Formula & Space group & System & Theory & Calculated direct band gap [eV] \\
\hline
GaAlN$_2$ & P3m1 & +2% biaxial (0001) strain at constant perpendicular cell length & DFT (PBEsol) & 2.493 \\